Computed values

L12 Pt₃Sn, (111) plane strained biaxially by +1%, remaining dimensions unchanged; vdW-DF-C09; density of states within about 0.2 eV of the Fermi level 0.318 states/eV per atom; mean Fermi velocity 2.952 10⁵ m/s; energy relative to the unstrained cell 5.100 meV/atom; mean in-plane stress, positive in tension 4.841 GPa
rhombohedral K₄ZnBiSb (R3m, no. 160); r²SCAN+D3(BJ); formation energy -0.51 eV per atom
trigonal MnCdZnO₃ (P3̄m1, no. 164), same cell size and shape as MgCdZnO₃; DFT (PBEsol); lowest optical phonon at the zone centre (negative if imaginary) 31.88 cm⁻¹
Ni3Sn (P63/mmc), +1.2% uniaxial strain along [1-100]; hybrid DFT (HSE06); lowest optical phonon at the zone centre (negative if imaginary) 98.76 cm⁻¹
rhombohedral MgSnBr₆ (R3̄, no. 148), (0001) plane strained biaxially by +3%, remaining dimensions unchanged; r²SCAN+D3(BJ) (remark: without LO-TO splitting); highest zone-center phonon frequency 216 cm⁻¹
In2SeS (R3m); DFT (PBEsol) (remark: without LO-TO splitting); highest zone-center phonon frequency 203 cm⁻¹
tetragonal YAuOSe (P4/nmm, no. 129); DFT-LDA; calculated band gap 0.27 eV
CsTiO6I (P312); r²SCAN+D3(BJ); calculated smallest direct gap 2.530 eV